Within PBEsol, the (010) surface of ZrTiSi2 (Pmn21) (20.1 Å film) is found to have a mean distance to the nearest neighbour of 2.510 Å, a distance between the film's outermost nuclei of 18.57 Å and a shortest distance between two atoms of 2.399 Å.
Within r2SCAN, a (11-20)-oriented surface of Na₂PtC₂ (P-3m1, no. 164) (4.5 Å film) is found to have a mean distance to the nearest neighbour of 1.874 Å, a distance between the film's outermost nuclei of 2.403 Å and a shortest distance between two atoms of 1.268 Å.
The (100) surface of FePdAs2Se2 (P21) (11.7 Å film) was studied in PBEsol (remark: doubtful), where its mean distance to the nearest neighbour equals 2.322 Å, its distance between the film's outermost nuclei equals 10.10 Å and its shortest distance between two atoms equals 2.239 Å.
A (100)-oriented surface of orthorhombic palladium diselenide (Pbca, no. 61) (15.8 Å film) was studied in PBE, where its mean distance to the nearest neighbour equals 2.484 Å, its distance between the film's outermost nuclei equals 14.13 Å and its shortest distance between two atoms equals 2.407 Å.